compound  space group  method  remark  mixing enthalpy with respect to Pmm2 Ag<sub>5</sub>Cu<sub>3</sub> and Pmm2 Ag<sub>5</sub>Au<sub>3</sub> [meV/atom]
Ag<sub>5</sub>Cu<sub>2</sub>Au  No. 25  mBEEF  doubtful: it includes the strain energy of another functional's geometry  -20.19